Relaxed structures from a DFT study of these cases:
- trimethylgallium adsorbed on a full inhibitor layer of aniline (bound by aniline → C6H6N* + ½ H2; 4.5 per nm²) on bare TiN(100)
- the reaction GaMe3 → C3H8Ga* + H* (by C-H scission, on the surface's metal atoms; GaMe3 = trimethylgallium) at a full inhibitor layer of aniline (bound by aniline → C6H6N* + ½ H2; 4.5 per nm²) on bare TiN(100)
- the reaction GaMe3 → GaMe2* + Me* (GaMe3 = trimethylgallium) at a full inhibitor layer of aniline (bound by aniline → C6H6N* + ½ H2; 4.5 per nm²) on bare TiN(100)
- the reaction [C6H6N]* + GaMe3 → Me* + [C6H6N]GaMe2 (GaMe3 = trimethylgallium) at a full inhibitor layer of aniline (bound by aniline → C6H6N* + ½ H2; 4.5 per nm²) on bare TiN(100)
- trimethylgallium adsorbed on a full inhibitor layer of aniline (bound by aniline → C6H6N* + ½ H2; 4.5 per nm²), less one molecule per cell, on bare TiN(100)
- the reaction GaMe3 → GaMe2* + Me* (GaMe3 = trimethylgallium) at a full inhibitor layer of aniline (bound by aniline → C6H6N* + ½ H2; 4.5 per nm²), less one molecule per cell, on bare TiN(100)
- the reaction [C6H6N]* + GaMe3 → Me* + [C6H6N]GaMe2 (GaMe3 = trimethylgallium) at a full inhibitor layer of aniline (bound by aniline → C6H6N* + ½ H2; 4.5 per nm²), less one molecule per cell, on bare TiN(100)

They can include metastable forms and reference structures, such as a clean host or a free molecule. Learned potentials proposed many of the starting structures, and made any amorphous part.

A slab (C37H39N86Ti80), relaxed in r2SCAN+rVV10 with the first 80 atoms held:
242
Lattice="13.3585 0 0 0 13.3585 0 0 0 27.5" pbc="T T F"
N 0 0 6
N 6.679 0 6
Ti 4.676 0.668 6
Ti 11.355 0.668 6
N 2.672 1.336 6
N 9.351 1.336 6
Ti 0.668 2.004 6
Ti 7.347 2.004 6
N 5.343 2.672 6
N 12.023 2.672 6
Ti 3.34 3.34 6
Ti 10.019 3.34 6
N 1.336 4.008 6
N 8.015 4.008 6
Ti 6.011 4.676 6
Ti 12.691 4.676 6
N 4.008 5.343 6
N 10.687 5.343 6
Ti 2.004 6.011 6
Ti 8.683 6.011 6
N 0 6.679 6
N 6.679 6.679 6
Ti 4.676 7.347 6
Ti 11.355 7.347 6
N 2.672 8.015 6
N 9.351 8.015 6
Ti 0.668 8.683 6
Ti 7.347 8.683 6
N 5.343 9.351 6
N 12.023 9.351 6
Ti 3.34 10.019 6
Ti 10.019 10.019 6
N 1.336 10.687 6
N 8.015 10.687 6
Ti 6.011 11.355 6
Ti 12.691 11.355 6
N 4.008 12.023 6
N 10.687 12.023 6
Ti 2.004 12.691 6
Ti 8.683 12.691 6
Ti 0 0 8.112
Ti 6.679 0 8.112
N 4.676 0.668 8.112
N 11.355 0.668 8.112
Ti 2.672 1.336 8.112
Ti 9.351 1.336 8.112
N 0.668 2.004 8.112
N 7.347 2.004 8.112
Ti 5.343 2.672 8.112
Ti 12.023 2.672 8.112
N 3.34 3.34 8.112
N 10.019 3.34 8.112
Ti 1.336 4.008 8.112
Ti 8.015 4.008 8.112
N 6.011 4.676 8.112
N 12.691 4.676 8.112
Ti 4.008 5.343 8.112
Ti 10.687 5.343 8.112
N 2.004 6.011 8.112
N 8.683 6.011 8.112
Ti 0 6.679 8.112
Ti 6.679 6.679 8.112
N 4.676 7.347 8.112
N 11.355 7.347 8.112
Ti 2.672 8.015 8.112
Ti 9.351 8.015 8.112
N 0.668 8.683 8.112
N 7.347 8.683 8.112
Ti 5.343 9.351 8.112
Ti 12.023 9.351 8.112
N 3.34 10.019 8.112
N 10.019 10.019 8.112
Ti 1.336 10.687 8.112
Ti 8.015 10.687 8.112
N 6.011 11.355 8.112
N 12.691 11.355 8.112
Ti 4.008 12.023 8.112
Ti 10.687 12.023 8.112
N 2.004 12.691 8.112
N 8.683 12.691 8.112
N -0.001 0.006 10.245
N 6.68 0.01 10.245
Ti 4.681 0.703 10.222
Ti 11.349 0.655 10.243
N 2.673 1.333 10.238
Ti 0.689 2.037 10.215
Ti 7.34 2.037 10.235
N 5.342 2.675 10.246
N 12.02 2.678 10.235
Ti 3.355 3.347 10.239
Ti 9.989 3.348 10.222
Ti 6.033 4.648 10.244
Ti 12.722 4.696 10.216
N 10.682 5.35 10.238
Ti 1.964 5.993 10.233
Ti 8.63 6.004 10.223
Ti 4.713 7.32 10.227
Ti 11.387 7.342 10.22
N 2.679 8.001 10.237
N 9.356 8.012 10.243
Ti 0.671 8.68 10.223
Ti 7.346 8.688 10.221
N 5.331 9.35 10.233
N 12.013 9.354 10.244
Ti 3.3 10.031 10.219
Ti 9.988 10.05 10.222
Ti 6.042 11.341 10.217
Ti 12.722 11.337 10.234
N 4.015 12.03 10.242
Ti 1.99 12.671 10.216
Ti 8.683 12.685 10.23
N 9.347 1.335 10.253
N 1.346 4.008 10.26
N 8.015 4.01 10.266
N 4.01 5.342 10.253
N 0.002 6.686 10.26
N 6.676 6.674 10.26
N 1.334 10.682 10.254
N 8.014 10.689 10.252
N 10.697 12.022 10.251
Ti 2.66 1.34 12.24
Ti 12.039 2.67 12.212
Ti 10.689 5.355 12.22
Ti 2.669 8.018 12.213
Ti 9.348 8.034 12.219
Ti 5.346 9.356 12.212
Ti 12.034 9.354 12.24
Ti 3.999 12.024 12.222
Ti 6.678 13.355 12.236
Ti 13.356 13.355 12.236
N 4.67 0.65 12.341
Ti 9.373 1.336 12.277
N 0.663 1.993 12.305
N 7.353 1.985 12.327
N 3.347 3.333 12.344
N 10.037 3.358 12.299
N 12.667 4.691 12.322
Ti 4.014 5.327 12.265
N 8.696 6.033 12.347
N 4.668 7.364 12.329
N 11.335 7.361 12.336
N 0.676 8.678 12.3
N 7.341 8.682 12.301
N 3.343 10.021 12.345
N 10.023 10.012 12.32
Ti 10.678 12.011 12.28
N 2.01 12.703 12.329
N 8.681 12.704 12.349
N 11.368 0.674 12.394
N 6.007 4.664 12.354
N 2.019 6.017 12.357
N 5.995 11.359 12.358
N 12.693 11.354 12.369
Ti 1.339 3.999 12.51
Ti 8.044 4.003 12.535
Ti 6.665 6.696 12.502
Ti 13.328 6.691 12.514
Ti 1.359 10.671 12.541
Ti 8.002 10.715 12.494
Ti 5.339 2.644 12.553
H 10.348 2.412 14.249
H 4.004 6.308 14.296
H 2.586 1.632 14.496
N 1.099 3.84 14.463
N 8.117 3.834 14.518
H 10.864 5.81 14.523
N 6.655 6.682 14.503
N 13.351 6.861 14.505
N 8.026 10.527 14.475
N 1.32 10.639 14.516
H 3.425 8.932 14.555
H 10.021 12.248 14.625
C 5.291 2.411 14.66
H 0.583 4.651 14.799
H 0.824 7.361 14.815
H 7.289 9.919 14.822
H 0.533 11.202 14.825
H 7.342 4.339 14.942
H 7.588 6.806 14.891
H 6.144 1.797 14.962
H 4.39 1.94 15.053
C 9.733 2.108 15.086
H 5.384 3.388 15.14
C 10.219 11.301 15.13
C 1.759 1.626 15.205
C 4.451 5.907 15.204
C 9.164 10.371 15.225
C 0.985 2.794 15.341
C 8.582 2.872 15.379
C 11.35 5.876 15.494
C 5.815 6.166 15.458
C 3.063 9.247 15.531
C 12.622 6.47 15.601
C 1.981 10.145 15.616
H 11.137 0.631 15.72
C 11.4 11.108 15.837
H 12.171 11.874 15.792
H 2.585 5.164 15.919
C 10.214 1.144 15.964
H 2.268 13.049 15.969
C 1.632 0.561 16.086
C 9.339 9.267 16.079
C 3.624 5.347 16.165
H 8.52 8.562 16.194
C 0.082 2.847 16.422
H 9.691 4.961 16.476
C 7.951 2.611 16.616
H 12.831 3.734 16.553
C 10.66 5.428 16.61
H 4.543 8.108 16.572
C 11.576 9.982 16.634
C 3.711 8.793 16.673
C 6.285 5.86 16.754
C 10.529 9.072 16.758
H 7.068 3.179 16.88
C 13.15 6.62 16.904
C 1.589 10.54 16.913
H 7.326 6.062 16.992
H 0.764 7.09 17.02
H 0.767 11.239 17.005
C 0.728 0.633 17.142
C 9.556 0.875 17.153
H 12.502 9.812 17.166
C 13.322 1.787 17.303
C 4.116 5.026 17.423
H 10.65 8.198 17.387
C 8.426 1.631 17.469
C 5.45 5.305 17.71
H 9.919 0.107 17.825
C 11.209 5.56 17.881
C 3.303 9.194 17.938
H 0.649 13.182 17.855
C 12.456 6.17 18.014
C 2.229 10.073 18.046
H 12.615 1.861 18.122
H 3.47 4.579 18.167
H 7.901 1.448 18.4
H 5.852 5.079 18.692
H 10.674 5.198 18.75
H 3.814 8.829 18.82
H 12.898 6.293 18.996
H 1.89 10.404 19.021
